Computed values

| Formula | Symmetry | Method | Remark | Bulk modulus [GPa] | experimental value |
|---|---|---|---|---|---|
| C6PbSi5 | C222, orthorhombic | DFT (r2SCAN) | - | 202 | - |
| TiCuZn | P4mm | PET-OMat-S (machine-learned potential) | - | 104 | - |
| Co2Y3Zn | P4/mmm, tetragonal | MACE-MPA-0 (machine-learned potential) | - | 78 | - |
| CaGeTe2 | P4/mmm, tetragonal | DFT-PBEsol | - | 47 | - |
| Ag4Cl3I | Pm-3m, cubic | PET-OMAD-S (machine-learned potential) | - | 51 | - |
| InAl4P5 | R3m | PET-OMAD-S (machine-learned potential) | - | 79 | - |
| Rb4PI | R-3m | hybrid DFT (HSE06) | - | 8 | - |
| marcasite-type iron diselenide | Pnnm, orthorhombic | DFT (r2SCAN) | - | 126 | bulk modulus 121.6 GPa (marcasite type (ferroselite), single crystal, 298 K, second-order Birch-Murnaghan fit to 46 GPa, X-ray diffraction under pressure) |
| BiBr6InK2 | R3, rhombohedral | DFT-PBEsol | - | 16 | - |
| SnV2 | I4/mmm, tetragonal | DFT (r2SCAN) | - | 160 | - |
| C2Sc3 | R-3c, rhombohedral | PET-OMAD-S (machine-learned potential) | - | 133 | - |
| CMgMnNi2 | P4/mmm, tetragonal | PET-OMat-S (machine-learned potential) | not the ground state | 155 | - |